Crystal & Symmetry & Case & experiment & Method & Remark & Result \\
\hline
ordered Mg$_{0.75}$Zn$_{0.25}$O & P$\bar{4}$3m, #215 & - & - & DFT (r2SCAN) & - & volume per atom 11.8 A^3/atom \\
SnAuCu & F$\bar{4}$3m, #216 & - & - & DFT (r2SCAN) & - & K$_0$ 102 GPa \\
Gd2Os & Pnma & (201) surface & - & r2SCAN+rVV10 & - & work function φ 2.98 eV \\
LaSc3Se6 & P21/m & - & - & r2SCAN+rVV10 & - & heat of formation -2.05 eV per atom \\
Ir$_4$Fe & I4/m, #87 & dilute Hf dopant & - & DFT (r2SCAN) & - & solution energy of Hf relative to its pure element -2.23 eV; solution energy of Hf referenced to its chemical potential at saturation 1.07 eV; ΔV per Hf atom 7.2 Å³ \\
Ni$_2$W & Immm, #71 & - & - & DFT (r2SCAN) & - & shear modulus μ 113 GPa; Young's modulus 297 GPa \\
CaRh6As4 & P-6m2 & - & - & DFT (r2SCAN) & - & theoretical VBM–CBM gap 0.00 eV \\
Pd$_7$Se$_4$ & P2$_1$2$_1$2, #18 & (001) slab & - & the study of adsorption in HSE06+D4 (starting from r2SCAN's structures) & - & adsorption energy E$_{ads}$ of OH calculated using HSE06 with the D4 dispersion correction 0.94 eV \\
ZnBaGe & P6$_3$/mmc, #194 & (10$\bar{1}$2) slab & - & DFT (r2SCAN) & on (10−12), next to Ba and Zn & kinetic barrier to dissociation of surface-bound H$_2$ with the r2SCAN meta-GGA 0.17 eV; H$_2$ dissociation barrier starting from the gas-phase molecule at the r2SCAN level 0.045 eV; H$_2$ dissociated-state energy with the fragments next to each other (r2SCAN meta-GGA) -0.94 eV; r²SCAN transition state energy for dissociative chemisorption of H$_2$ 0.04 eV \\
W$_2$NbB$_4$ & Immm, #71 & - & - & DFT (r2SCAN) & - & heat of formation -0.53 eV per atom \\
Ga$_8$PdSc$_2$ & P4/mmm, #123 & - & - & DFT (r2SCAN) & - & ρ 6.66 g/cm3; E$_{compound}$ − E$_{competing}$ phases 2 meV/atom; atomisation energy per atom 3.66 eV per atom; DOS at the Fermi level 0.31 per eV per atom \\
GaLiI$_3$ & P2$_1$/m, #11 & - & - & r2SCAN+rVV10 & - & ρ 4.52 g/cm3; E$_{compound}$ − E$_{competing}$ phases -22 meV/atom; atomisation energy per atom 2.68 eV per atom \\
CuYTe$_2$ & P3m1, #156 & (01$\bar{1}$2) slab, against: Si & - & HSE06, as a correction to r2SCAN+rVV10 & a learned potential puts a cut that couldn't be used 0.10 J/m² lower & ionization energy I from DFT-HSE06 4.93 eV; E$_{vac}$ − E$_C$ (HSE06) 3.80 eV \\
In2SnO5 & Cmcm & - & - & hybrid DFT (HSE06) & - & theoretical VBM–CBM gap 2.92 eV \\
CuCrAs2Se6 & C2 & - & - & r2SCAN+rVV10 & the magnetic order is undecided & net magnetization 0.30 μB/atom \\
Mn$_3$As$_2$ & C2/m, #12 & (001) slab & - & DFT (r2SCAN) & - & surface energy per unit area 0.89 J m⁻² \\
ordered AlAs$_{0.5}$P$_{0.5}$ & P$\bar{4}$m2, #115 & $\mathrm{N_{i}}$ & - & the study of a defect (r2SCAN, against HSE06's band edges) & - & energy of formation of the defect with the Fermi energy at the gap centre, in the growth limit that favours it 3.21 eV; interstitial formation energy at mid-gap (elemental reference) 1.20 eV \\
CaSrGe & Pnma, #62 & - & - & G₀W₀@r2SCAN & - & theoretical G₀W₀ quasiparticle band gap 1.00 eV \\
Sc$_2$TeS$_2$ & Immm, #71 & - & - & r2SCAN+rVV10 & - & ρ 3.76 g/cm3; E$_{compound}$ − E$_{competing}$ phases 25 meV/atom; atomisation energy per atom 5.33 eV per atom \\
Si$_2$Te & P$\bar{1}$, #2 & - & - & r2SCAN+U+rVV10 & - & volume per atom 25.5 A^3/atom \\
half-Heusler TiNiSn & F-43m & - & density 7.14 g/cm³ (AgAsMg type, powder, X-ray density) & hybrid DFT (HSE06) & - & theoretical smallest direct gap 1.60 eV; ρ 7.35 g/cm3; E$_{compound}$ − E$_{competing}$ phases -113 meV/atom \\
Al$_6$Ni$_5$ & P$\bar{3}$m1, #164 & - & - & DFT (r2SCAN) & - & net magnetization 0.00 μB/atom \\
Cr$_2$NiCuO$_8$ & C2/m, #12 & - & - & r2SCAN+U+rVV10 & - & heat of formation -1.44 eV per atom \\
ordered Mg$_{0.75}$Zn$_{0.25}$S & Pmn2$_1$, #31 & - & - & DD-RSH-CAM with spin-orbit coupling & - & theoretical VBM–CBM gap 5.23 eV \\
InRh$_5$Mg$_4$ & R$\bar{3}$m, #166 & elements: metals & - & DFT (r2SCAN) & - & minimum anti-site pair energy -0.06 eV \\
rhodochrosite (manganese carbonate) & - & - & ordered moment 5 μB (calcite, for Mn) & r2SCAN+U & - & highest magnetic moment on any atom 4.31 Bohr magnetons; J$_s$ 0.00 T; ferromagnetic stabilization energy relative to the lowest competing magnetic order -11.1 meV per magnetic atom \\
IrMgGe & Pnma, #62 & (112) slab & - & DFT (r2SCAN) & - & surface energy per unit area 1.33 J m⁻² \\
Ti$_3$Hf$_2$N$_4$ & P$\bar{3}$m1, #164 & (10$\bar{1}$3) slab & - & DFT (r2SCAN) & - & surface energy per unit area 1.67 J m⁻² \\
ScBi$_7$Ge$_8$Te$_{20}$ & P3m1, #156 & - & - & r2SCAN+D4 & - & volume per atom 31.3 A^3/atom \\
NiAs-type MgTe & P63/mmc & As on Te's site & - & the study of a defect (r2SCAN+rVV10, along one configuration coordinate) & - & full width at half height of the defect luminescence band at 300 K 0.36 eV; Huang–Rhys parameter S of the defect center 17.1 \\
alpha-CaAlF5 & C2/c & - & - & hybrid DFT (HSE06) & - & theoretical smallest direct gap 9.63 eV \\
Fe$_9$Cu$_{16}$Si$_7$Se$_{32}$ & C2, #5 & - & - & DFT (r2SCAN) & - & volume per atom 21.1 A^3/atom \\